Q: What does r2SCANh give for tetragonal magnesium metastannate [P4mm, No. 99]?
A: The calculated smallest direct gap is 2.927 eV.

Q: What does GFN1-xTB (tight binding) give for CGeSi4 [Imm2] (-3% uniaxial strain along [100])?
A: The density of states within about 0.2 eV of the Fermi level is 0.065 states/eV per atom, the energy relative to the unstrained cell is 8.635 meV/atom and the uniaxial stress, positive in tension is -4.995 GPa.

Q: What does DFT (PBE) give for BaSb2O6 [P-31m] (on the lattice of SrSb2O6) (remark: without LO-TO splitting)?
A: The highest zone-center phonon is 662 cm⁻¹.

Task: estimate the rev-vdW-DF2 result for rhombohedral MnBi₂Te₄ [R3̄m, No. 166].
Answer: electron effective mass 0.83 electron masses

Task: estimate the DFT (r2SCAN) result for monoclinic ordered Hf₀.₅Ti₀.₅O₂ [P2₁/c, No. 14] (+2% uniaxial deformation along [100]) (remark: without LO-TO splitting).
Answer: highest zone-center phonon 801 cm⁻¹

Task: estimate the DFT (PBEsol) result for monoclinic InSc₃Al₂N₆ [Cm, No. 8].
Answer: hole mass (harmonic mean over directions) 0.486 m_e

Task: estimate the DFT (PBE) result for orthorhombic HfNiGe₂ [Pmmn, No. 59].
Answer: density of states within about 0.4 eV of the Fermi level 0.424 states/eV per atom

Task: estimate the DFT (PBEsol) result for hexagonal barium chloride [P6̄2m, No. 189] (-0.5% uniaxial deformation along [112̄0]).
Answer: mean transverse strain 0.176 %